According to LAK, V_O in TiN(001)/m-HfO₂(010)/TiN(001) with 3.7×10¹⁴ cm⁻² extra O (7.0 Å from the electrode's outer plane at interface 1, in the monoclinic HfO2, at a site bonded to 4 Hf, 9.4×10¹³ per cm²) (remark: one site in one model) has a charge state of the defect when the electrode sets the Fermi level of 2 e and a Bader charge transfer from defect to electrode, in electrons gained by the electrode of 1.11.

According to r2SCAN meta-GGA, oxygen vacancy in TiN(001)/a-ZrO₂/TiN(001) stack (+5.2 O/nm²) (9.6 Å from the electrode's outer plane at interface 2, in the amorphous ZrO2, at a site bonded to 3 Zr, 8.6×10¹³ per cm²) (remark: one site in one model; only metastable here) has a charge state of the defect when the electrode sets the Fermi level of 1 e, a Bader charge transfer from defect to electrode, in electrons gained by the electrode of 0.32 and a d_min(Zr–Zr) across the vacancy of 3.45 Å.